Calculated properties

K₂HfF₄BrCl (Cm, #8), at 1.5 GPa
functional: BLYP
computed band gap: 4.91 eV

Pb₂SO (Pmc2₁, #26)
functional: HISS
computed band gap: 1.53 eV

ordered Sn₀.₁₂₅Ge₀.₂₅Si₀.₆₂₅ (R3m, #160)
functional: optB88-vdW
computed band gap: 0.17 eV

ordered AgAlS₁.₅Se₀.₅ (C2, #5)
functional: PBEsol+SOC
computed band gap: 1.63 eV

Au₈MnCu₃ (C2/m, #12)
functional: PBEsol+DMFT
computed band gap: 0.00 eV

TiHfCAs (P6₃mc, #186)
functional: HSE12+SOC
computed band gap: 0.00 eV

Ba2FeLi (R3m)
functional: LDA
computed band gap: 0.00 eV

K2TlPBr6 (R-3)
functional: DD-RSH-CAM
computed band gap: 2.55 eV